Task: estimate the r2SCAN meta-GGA result for Sc3Ir4Al (No. 47).
Answer: R(450 nm) 40 %, R(550 nm) 49 %, R(633 nm) 54 % and R(650 nm) 55 %

Task: estimate the r2SCAN meta-GGA result for Ta4GeC2As (No. 187).
Answer: R(450 nm) 49 %, R(550 nm) 52 %, R(633 nm) 60 % and R(650 nm) 60 %

Q: What does r2SCAN+rVV10 give for Zr3Te4 (No. 12)?
A: The R(450 nm) is 36 %, the R(550 nm) is 33 %, the R(633 nm) is 30 % and the R(650 nm) is 30 %.

Task: estimate the r2SCAN meta-GGA result for CaPdGe3 (No. 10).
Answer: R(450 nm) 51 %, R(550 nm) 49 %, R(633 nm) 49 % and R(650 nm) 50 %

Task: estimate the r2SCAN meta-GGA result for TaRuPt2 (No. 139).
Answer: R(450 nm) 56 %, R(550 nm) 56 %, R(633 nm) 58 % and R(650 nm) 59 %

Q: What does r2SCAN meta-GGA give for C15 GdNi2?
A: The R(450 nm) is 56 %, the R(550 nm) is 57 %, the R(633 nm) is 61 % and the R(650 nm) is 61 %.

Task: estimate the r2SCAN meta-GGA result for Ag4InSb (No. 216).
Answer: R(450 nm) 67 %, R(550 nm) 66 %, R(633 nm) 61 % and R(650 nm) 61 %

Q: What does r2SCAN meta-GGA give for TiVRu2 (No. 225)?
A: The R(450 nm) is 64 %, the R(550 nm) is 64 %, the R(633 nm) is 61 % and the R(650 nm) is 60 %.

Q: What does r2SCAN meta-GGA give for SrPd2SnSi (P4/nmm)?
A: The R(450 nm) is 49 %, the R(550 nm) is 67 %, the R(633 nm) is 72 % and the R(650 nm) is 72 %.

Task: estimate the r2SCAN meta-GGA result for La2Pt6CuB (No. 166).
Answer: R(450 nm) 48 %, R(550 nm) 56 %, R(633 nm) 56 % and R(650 nm) 55 %

Q: What does r2SCAN meta-GGA give for Ti2RuB2 (No. 127)?
A: The R(450 nm) is 56 %, the R(550 nm) is 54 %, the R(633 nm) is 57 % and the R(650 nm) is 57 %.

Task: estimate the r2SCAN meta-GGA result for YbNiIn4 (Cmcm).
Answer: R(450 nm) 62 %, R(550 nm) 64 %, R(633 nm) 65 % and R(650 nm) 65 %

Q: What does r2SCAN meta-GGA give for RhZn7 (Fm-3m)?
A: The R(450 nm) is 56 %, the R(550 nm) is 60 %, the R(633 nm) is 60 % and the R(650 nm) is 61 %.

Task: estimate the r2SCAN meta-GGA result for SrSn (No. 63).
Answer: R(450 nm) 41 %, R(550 nm) 48 %, R(633 nm) 45 % and R(650 nm) 44 %

Q: What does r2SCAN meta-GGA give for Ba2AgGe (P21/m)?
A: The R(450 nm) is 42 %, the R(550 nm) is 42 %, the R(633 nm) is 39 % and the R(650 nm) is 40 %.

Q: What does r2SCAN meta-GGA give for HfZr2Ir3 (No. 71)?
A: The R(450 nm) is 47 %, the R(550 nm) is 52 %, the R(633 nm) is 54 % and the R(650 nm) is 53 %.